crystal & case & method & ρ_calc [g/cm3] & mean nearest-neighbour (NN) spacing [Å] & smallest separation between any indium atom and another atom [Å] & experimental value \\
\hline
wurtzite InSb & under 1 GPa & r2SCAN & 5.697 & 2.817 & 2.817 & InSb (cubic -43m, F-43m) at ambient pressure: density = 5770 kg/m³ \\